HfPtS3Se (space group Pm) was studied in rVV10, where its calculated band gap equals 0.59 eV.

Sr2Pd2CuGe3 (space group Pm) was studied in rev-vdW-DF2, where its calculated band gap equals 0.00 eV.

The (100) surface of TaNbMo₂ intermetallic (space group #35) (9.5 Å thin film) was studied in HSE, where its calculated band gap equals 0.00 eV.

The (110) surface of chalcopyrite CuGaSe2 (space group I-42d) (4.0 Å film) was studied in LDA+U, where its calculated band gap equals 2.05 eV. Experiment gives bulk CuGaSe2 (chalcopyrite, I-42d) a band gap of 1.7 eV (direct).

Within r²SCAN, the (010) surface of Fe₂Co₂Al₇ intermetallic (space group #12) (7.4 Å thin film) is found to have a calculated band gap of 0.00 eV.

zirconium titanium telluride (ZrTiTe₆) (space group #2) was studied in HSE06+D3(BJ), where its calculated band gap equals 0.00 eV.

Within HSE, the (010) surface of potassium silver gold sulfide (K₂AgAuS₂) (space group #12) (9.5 Å thin film) is found to have a calculated band gap of 2.97 eV.

Within HISS, Mg2La3Pt2AuIn (space group Amm2) is found to have a calculated band gap of 0.00 eV.